Calculated properties

Compound	Space group	Theory	Remark	Result
Fe5Ni2Ir	I4/mmm	r2SCAN	-	Fe-3d N(EF) per eV per Fe atom 0.68; Ni-3d N(EF) per eV per Ni atom 0.83; Ir-5d N(EF) per eV per Ir atom 0.24
Rh6Pt	C2/m	r2SCAN	metallic, and in good metals electrons carry most of the heat	Pugh's ductility index (B/G) 1.84; longitudinal sound velocity vL 5.93 km s⁻¹; shear wave velocity 3.33 km s⁻¹; vm 3.70 km s⁻¹; Debye temperature 458 K; minimal lattice thermal conductivity (k_min) 1.2 W m-1 K-1
Pb2SeBr2	R-3m	HSE06	-	calculated band-gap energy 2.0 eV
Ag15InSn4	P4/mmm	r2SCAN	-	reflectivity at 450 nm 62 %; reflectivity at 550 nm 69 %; reflectivity at 633 nm 84 %; reflectivity at 650 nm 86 %